Calculated properties

rhombohedral Sn2Si3Ge5 (R3m, no. 160) was studied in SevenNet-l3i5 (machine-learned potential), where its lowest zone-center optical phonon frequency (negative if imaginary) equals 36.83 cm-1. monoclinic Zn2Cd2MgTe5 (C2/m, no. 12) was studied in MACE-MPA-0 (machine-learned potential), where its lowest zone-center optical phonon frequency (negative if imaginary) equals -60.69 cm-1. orthorhombic MoW (Cmme, no. 67) (+1% equibiaxial strain in (010)) was studied in EAM (force field), where its lowest zone-center optical phonon frequency (negative if imaginary) equals 96.85 cm-1. Within SevenNet-l3i5 (machine-learned potential), rhombohedral InCuS2 (R-3m, no. 166) is found to have a lowest zone-center optical phonon frequency (negative if imaginary) of 39.24 cm-1.